ωB97M-V//ωB97X-D3(BJ) run on gaseous H2CN, name: methaniminyl radical finished: adiabatic electron affinity = 0.49 eV
CCSD(T)//ωB97X-D3(BJ) run on gaseous TeHF, name: fluorohydridotellurium finished: adiabatic electron affinity = 1.10 eV
r²SCAN-D4//ωB97X-D3(BJ) run on gaseous CHFCl, name: chlorofluoromethyl radical (remark: this method's mean absolute error is over its lab check's limit) finished: adiabatic electron affinity = 0.93 eV
ωB97M-V//ωB97X-D3(BJ) run on gaseous InH2(NHMe2), name: (dimethylamine)dihydridoindium (remark: not checked against measurements) finished: AEA to a weakly bound anionic complex of fragments = 0.93 eV
ωB97M-V//ωB97X-D3(BJ) run on gaseous ZrF4(OMe2), name: (dimethyl ether)tetrafluorozirconium (remark: not checked against measurements; the ion is at best metastable; a dipole-bound anion wouldn't show in this basis) finished: adiabatic electron affinity = -0.08 eV
PBE0-D3(BJ)//ωB97X-D3(BJ) run on gaseous GeH2MeCl, name: chloro(methyl)germane (remark: not checked against measurements; the ion is at best metastable; a dipole-bound anion wouldn't show in this basis) finished: adiabatic electron affinity = 0.00 eV
r²SCAN-D4//ωB97X-D3(BJ) run on gaseous NbMe2, name: dimethylniobium (remark: not checked against measurements; a ground state's spin is unsure) finished: adiabatic electron affinity = 0.70 eV, anion VDE = 0.87 eV
CCSD(T)//ωB97X-D3(BJ) run on gaseous S(OH)2, name: dihydroxosulfur (remark: not checked against measurements; the ion is at best metastable) finished: adiabatic electron affinity = 0.03 eV
ωB97M-V//ωB97X-D3(BJ) run on gaseous CoCp(NH3), name: ammine(cyclopentadienyl)cobalt (remark: not checked against measurements; a structure keeps a stray imaginary mode; the ion is at best metastable; a dipole-bound anion wouldn't show in this basis) finished: AEA to a weakly bound anionic complex of fragments = -0.50 eV
r²SCAN-D4//ωB97X-D3(BJ) run on gaseous Si(tBu)Cl3, name: (tert-butyl)trichlorosilane (remark: this method's mean absolute error is over its lab check's limit) finished: adiabatic electron affinity = 0.39 eV
ωB97M-V//ωB97X-D3(BJ) run on gaseous Si5H12, name: neopentasilane (remark: not checked against measurements) finished: adiabatic electron affinity = 0.21 eV, anion VDE = 1.42 eV
ωB97M-V//ωB97X-D3(BJ) run on gaseous Si(NEt2), name: (diethylamido)silicon (remark: not checked against measurements; a ground state's spin is unsure; more diffuse functions might bind the anion more) finished: adiabatic electron affinity = 0.07 eV, anion VDE = 0.14 eV
r²SCAN-D4//ωB97X-D3(BJ) run on gaseous V(NMe2)2, name: bis(dimethylamido)vanadium (remark: not checked against measurements; a ground state's spin is unsure) finished: adiabatic electron affinity = 0.30 eV, anion VDE = 0.80 eV
ωB97M-V//ωB97X-D3(BJ) run on gaseous SnH2(SiMe3), name: dihydrido(trimethylsilyl)tin (remark: not checked against measurements) finished: adiabatic electron affinity = 1.85 eV
B2GP-PLYP-D3(BJ)//ωB97X-D3(BJ) run on gaseous GeH2(PMe3), name: dihydrido(trimethylphosphine)germanium (remark: not checked against measurements; the ion is at best metastable; a dipole-bound anion wouldn't show in this basis) finished: AEA to a weakly bound anionic complex of fragments = -0.27 eV
ωB97M-V//ωB97X-D3(BJ) run on gaseous ZrCp(OH), name: (cyclopentadienyl)(hydroxo)zirconium (remark: not checked against measurements; a ground state's spin is unsure) finished: adiabatic electron affinity = 0.20 eV, anion VDE = 0.27 eV
r²SCAN-D4//ωB97X-D3(BJ) run on gaseous HfCp(OMe)3, name: (cyclopentadienyl)trimethoxohafnium (remark: not checked against measurements; the ion is at best metastable) finished: adiabatic electron affinity = -0.70 eV, anion VDE = 0.85 eV
PBE0-D3(BJ)//ωB97X-D3(BJ) run on gaseous AlMe(PH3), name: methyl(phosphine)aluminium (remark: not checked against measurements; more diffuse functions might bind the anion more; the ion is at best metastable) finished: adiabatic electron affinity = 0.27 eV, anion VDE = 0.43 eV
B2GP-PLYP-D3(BJ)//ωB97X-D3(BJ) run on gaseous BHMeCl, name: chloro(methyl)borane (remark: not checked against measurements; the ion is at best metastable) finished: adiabatic electron affinity = -0.31 eV, anion VDE = 0.42 eV
ωB97M-V//ωB97X-D3(BJ) run on gaseous Zn(NHMe)2, name: bis(methylamido)zinc (remark: not checked against measurements; the ion is at best metastable) finished: adiabatic electron affinity = -0.24 eV, anion VDE = 0.82 eV
CCSD(T)//ωB97X-D3(BJ) run on gaseous RhF2Cl, name: chlorodifluororhodium (remark: not checked against measurements; a ground state's spin is unsure) finished: adiabatic electron affinity = 3.69 eV, anion VDE = 4.01 eV
PBE0-D3(BJ)//ωB97X-D3(BJ) run on gaseous C2H5I, name: iodoethane (remark: not checked against measurements) finished: AEA to a weakly bound anionic complex of fragments = 0.81 eV, vertical detachment energy of the anion (weakly bound fragments) = 3.04 eV
B2GP-PLYP-D3(BJ)//ωB97X-D3(BJ) run on gaseous CoI(CO)3, name: tricarbonyliodocobalt (remark: not checked against measurements; a ground state's spin is unsure; spin-contaminated) finished: adiabatic electron affinity = 1.92 eV
B2GP-PLYP-D3(BJ)//ωB97X-D3(BJ) run on gaseous Si2Cl6, name: hexachlorodisilane (HCDS) (remark: not checked against measurements) finished: adiabatic electron affinity = 1.14 eV, anion VDE = 2.65 eV
ωB97M-V//ωB97X-D3(BJ) run on gaseous Te(OiPr), name: isopropoxotellurium (remark: not checked against measurements) finished: adiabatic electron affinity = 1.87 eV
r²SCAN-D4//ωB97X-D3(BJ) run on gaseous MgH(NH2), name: amidohydridomagnesium (remark: not checked against measurements; the ion is at best metastable) finished: adiabatic electron affinity = 0.27 eV, anion VDE = 0.77 eV
ωB97M-V//ωB97X-D3(BJ) run on gaseous NiCl(C2H4), name: chloro(ethylene)nickel (remark: not checked against measurements) finished: adiabatic electron affinity = 1.30 eV
r²SCAN-D4//ωB97X-D3(BJ) run on gaseous SiBr(OMe)3, name: bromotrimethoxysilane (remark: not checked against measurements; the ion is at best metastable) finished: adiabatic electron affinity = -0.27 eV, anion VDE = 1.96 eV
CCSD(T)//ωB97X-D3(BJ) run on gaseous SbH2(SiH3), name: dihydrido(silyl)antimony (remark: not checked against measurements; the ion is at best metastable) finished: adiabatic electron affinity = -0.13 eV, anion VDE = 0.80 eV
B2GP-PLYP-D3(BJ)//ωB97X-D3(BJ) run on gaseous HfI(NMe2)3, name: tris(dimethylamido)iodohafnium (remark: not checked against measurements; the ion is at best metastable; a dipole-bound anion wouldn't show in this basis) finished: adiabatic electron affinity = -0.33 eV
ωB97M-V//ωB97X-D3(BJ) run on gaseous Mo(Me-amd)2, name: bis(N,N'-dimethylacetamidinato)molybdenum (remark: not checked against measurements; the ion is at best metastable) finished: adiabatic electron affinity (rearranged anion) = -0.81 eV, anion vertical detachment energy (after anion rearrangement) = 1.19 eV
ωB97M-V//ωB97X-D3(BJ) run on gaseous CHF3, name: trifluoromethane (remark: not checked against measurements; the ion is at best metastable) finished: AEA to a weakly bound anionic complex of fragments = -0.95 eV, vertical detachment energy of the anion (weakly bound fragments) = 3.34 eV